Q: What does r2SCAN+rVV10 give for RbNbS2 [R3m]?
A: The formation energy is -1.38 eV/atom.